Calculated properties

HfWB2 in #38 by r2SCAN => ΔE_f -0.7 eV atom⁻¹
NbMoSi4 in #22 by PBEsol => ΔE_f -0.6 eV atom⁻¹
Li5CdO3 in C2/m by r2SCAN => ΔE_f -1.7 eV atom⁻¹
SrTiCl6 in #148 by r2SCAN+rVV10 => ΔE_f -2.2 eV atom⁻¹
CuRhO2 in #194 by r2SCAN => ΔE_f -0.8 eV atom⁻¹
TmCuO3 in #161 by r2SCAN => ΔE_f -2.3 eV atom⁻¹
Mg2PbP2 in #62 by r2SCAN => ΔE_f -0.5 eV atom⁻¹
NaAlGeSe4 in #23 by r2SCAN+rVV10 => ΔE_f -0.8 eV atom⁻¹
ordered Ga0.5Al0.5 in #139 by PBEsol => ΔE_f 0.0 eV atom⁻¹
La2Ru2I in P63/mmc by r2SCAN+rVV10 => ΔE_f -0.7 eV atom⁻¹
GeOF2 in #9 by rev-vdW-DF2 => ΔE_f -2.1 eV atom⁻¹
SnCSb in P-3m1 by r2SCAN+rVV10 => ΔE_f 0.1 eV atom⁻¹